- a-HfO2 (6.7 OH/nm²), reaction O-[C3H9Si]* + Hf(OiPr)4 → O-Hf(OiPr)3* + [C3H9Si]OiPr (Hf(OiPr)4 = tetraisopropoxohafnium) at a full inhibitor layer of (dimethylamino)trimethylsilane (bound by SiMe3(NMe2) + H* → SiC3H9* + C2H7N; 2.5 per nm²), 10 Pa gas pressure, 1.19 nm² cell: transition-state theory on r2SCAN+rVV10 (remark: not checked against measurements; crowded by its periodic images; one patch of a glass that a learned potential made; with estimated vibrations) log10 of the first-order pre-exponential factor for reaction of the adsorbed species in s⁻¹ at 250 °C 8.1, log10 of the rate constant from the adsorbed state in s⁻¹ at 250 °C -2.8
- O-terminated TiN(111) with 1 ML O on the sites of the next N layer and H on 1/3 of the O atoms, reaction O-[C6H11]* + HfCl4 → O-HfCl3* + [C6H11]Cl at a full inhibitor layer of 3-hexyne (bound by hexyne + H* → C6H11*; 3.1 per nm²), 1.62 nm² supercell: r2SCAN+rVV10 (remark: not checked against measurements; from a constrained structure, not a true saddle) apparent activation energy relative to the separated reactants 3.95 eV, energy barrier with respect to the adsorbed state 4.39 eV
- a-SiO2 (4.1 OH/nm²), reaction O-[C3H9Si]* + Ni(dmap)2 → O-Ni(dmap)* + [C3H9Si]dmap (Ni(dmap)2 = bis(1-dimethylamino-2-propoxo)nickel) at a full inhibitor layer of (dimethylamino)trimethylsilane (bound by SiMe3(NMe2) + H* → SiC3H9* + C2H7N; 2.8 per nm²), less one molecule per cell,, 10 Pa gas pressure, 1.45 nm² cell: transition-state theory on r2SCAN+rVV10 (remark: not checked against measurements; one patch of a glass that a learned potential made; the slab has a lower form; with estimated vibrations) log10 of the first-order pre-exponential factor for reaction of the adsorbed species in s⁻¹ at 250 °C 9.8, log10 of the rate constant from the adsorbed state in s⁻¹ at 250 °C -16.9
- clean W(110) surface, reaction MoF6 → MoF5* + F* at a full inhibitor layer of aniline (bound by aniline → C6H6N* + ½ H2; 2.7 per nm²), 10 Pa gas pressure, 1.48 nm² cell: transition-state theory on r2SCAN+rVV10 (remark: not checked against measurements; from a constrained structure, not a true saddle; the product can fall back, so it assumes a further step that takes 1 s; with estimated vibrations) log10(r_net / s⁻¹) per site at 250 °C, competing reactions neglected 0.4, log10(r_net / s⁻¹) per site at 400 °C, competing reactions neglected 0.3, log10(r_net / s⁻¹) per site at 550 °C, competing reactions neglected 0.2